First-principles data

compound & space group & system & theory & remark & result \\
\hline
the reaction Ni(CH3C(O)CHC(CH2)O)(acac)* → Ni(acac)* + CH3C(O)CHC(CH2)O* on Ni/Si-terminated NiSi(111) & - & acac: acetylacetonate & optB88-vdW//rev-vdW-DF2 & the same calculation in rev-vdW-DF2 missed its lab check; close to its periodic image, so may depend on the cell's size; the surface itself rearranges; the barrier may be too low, as DFT didn't follow the whole path & forward activation barrier from the adsorbed reactant 0.64 eV \\
gas-phase reaction SiMe3(NC4H8) → SiMe2(NC4H8) + Me & - & NC4H8: pyrrolidino & ωB97M-V//PBE0-D3(BJ) & - & BDE at 298 K 387.8 kJ mol⁻¹; reaction Gibbs free energy at 298 K and 1 bar 339 kJ mol⁻¹; reaction Gibbs free energy at 500 K and 1 bar 305 kJ mol⁻¹; reaction Gibbs free energy at 700 K and 1 bar 272 kJ mol⁻¹ \\
tetragonal (P42/nmc) HfO2 with In on 12.5% of the cation sites and Nb on 12.5% of the cation sites & - & stress-free, one quasi-random Hf24In4Nb4O64 cell & HSE06 on r2SCAN+rVV10 geometries & not checked against measurements; the tetragonal cell is distorted, and is tetragonal only on average & offset of the highest occupied level from that of the polar Pca2_1 phase, aligned at the anions -0.09 eV; E$_{CBM}$ − E$_{CBM}$(polar Pca21 phase), aligned at the anions 0.11 eV \\
M-phase (P21/c) Hf$_{0.5}$Zr$_{0.5}$O$_{2}$ (100) film with 6 layers of metal ions and vacuum on both sides & - & alternating Hf and Zr planes, 1 O per surface per 27 Å² cell replaced by 2 F each & r2SCAN on r2SCAN+rVV10 geometries & not checked against measurements & surface energy σ (mean of both faces, relative to the crystal and free HF and H2O at 0 K) 0.37 J/m2; energy above the monoclinic bulk (space group P21/c), with HF and H$_{2}$O referenced to the free molecules at 0 K 105.1 meV per cation; oxygen-to-fluorine substitution energy of the bare film per O replaced by 2 F (reactant HF, byproduct H$_{2}$O, negative if favorable) -2.514 eV; absolute electrostatic potential energy difference between the vacuum regions on either side of the slab 0.11 eV \\
supported Pt_2 cluster on bare WC(0001), W-terminated & - & prior to any reaction with the substrate & r2SCAN+rVV10 & this method missed its lab check & energy of the heaped or upright form less the flat-lying form 4.20 eV \\
amorphous InGaZnO4 & - & O atom (bonded to 2 Ga and 1 Zn; 3.42 Å from the defect) at interstitial H (charge -1; as a hydroxyl; nearest metals Ga at 2.5 Å, Ga at 2.7 Å, In at 2.7 Å, Zn at 2.7 Å and Ga at 2.8 Å) & r2SCAN meta-GGA & not checked against measurements; a learned potential made the glass; it may ionize in a larger cell; metals trap two of the electrons, and in HSE06 such forms are almost never as stable as charge +1; includes a lasting rearrangement of the glass; without the cell's charged background, about 0.2 eV higher per unit of positive charge; with the core hole its sign may differ & initial-state contribution to the O 1s binding energy shift from the average over O atoms in the defect-free film 0.60 eV; initial-state O 1s core-level shift (CLS) from the same atom's binding energy in the pristine structure 0.09 eV \\
monoclinic HfO2 & P21/c & interstitial F, net spin 2 μB at charge +1 and 1 μB at charge 0, in a metastable form at charge 0 & HISS & the same atoms are lower as another defect; the host also self-traps holes; from an extrapolated curve; such barriers missed their lab check, and real ones can be far lower & E$_{b}$,p (classical, CC diagram, q = 0 before capture) 0.04 eV; Marcus activation energy for hole capture by the defect in charge state 0 0.04 eV \\
Ru(cyclo-CCHCHCHCH)(CH$_{3}$)(CO)$_{2}$* → Ru(CH$_{3}$)(CO)$_{2}$* + cyclo-CCHCHCHCH* on Ru(0001) & - & - & harmonic transition-state theory on optB88-vdW//rev-vdW-DF2 & the same calculation in rev-vdW-DF2 missed its lab check on barriers & log10 k$_{fwd}$ (s⁻¹) at 200 °C 2.6; log10 k$_{fwd}$ (s⁻¹) at 300 °C 4.4; log10 k$_{fwd}$ (s⁻¹) at 400 °C 5.7; log10 of the reverse rate constant in s⁻¹ at 300 °C, per site at unit coverages 11.1 \\
4H-silicon carbide & - & barium at the carbon position (BaC), lattice site of multiplicity 2 and Wyckoff letter b, bonded to 4 Si, bond lengths averaging 1.88 Å & DD-RSH-CAM & a charge may not be stable & (+3/+4) level relative to the valence band maximum 0.76 eV; (+3/+4) level's depth below the conduction band minimum 2.58 eV; (+1/+2) level relative to the valence band maximum 1.96 eV; (+1/+2) level's depth below the conduction band minimum 1.38 eV; (0/+1) level relative to the valence band maximum 2.12 eV; donor ionization energy (0/+1) 1.22 eV \\
AlN & P63mc & ordered alloy with Ga on 1 of 4 Al sites, wurtzite structure, neutral Al3GaN4 cell of symmetry P3m1, Ga fills whole (0001) planes, in shear on (10-10) along [-12-10], other stresses relaxed & DFT (PBEsol) & - & true shear stress at a shear strain of 21% 17.4 GPa; true shear stress at a shear strain of 23.3% 17.6 GPa; true shear stress at a shear strain of 24.5% 17.6 GPa; true shear stress at a shear strain of 26.2% 17.2 GPa; true shear stress at a shear strain of 28% 16.4 GPa \\
SiHCl$_{3}$/Ir(111) & - & - & r2SCAN+rVV10//rev-vdW-DF2 & the same calculation in rev-vdW-DF2 missed its lab check; some starts fell apart, so it may be short-lived & adsorption energy, with more negative values meaning stronger binding -0.63 eV; formation energy referenced to gas-phase HCl, SiH$_{4}$ and H$_{2}$ -3.17 eV \\
aqueous [Cu(OH)2(H2O)3] & - & square pyramidal, doublet & ωB97M-V/SMD//B3LYP-D4 with no outer waters & - & smallest Wiberg bond order among the Cu–OH bonds 0.29; max Wiberg BO for Cu–hydroxo bonds 0.30; minimum Cu–water Wiberg bond order 0.06; highest WBI among the Cu–H2O bonds 0.14 \\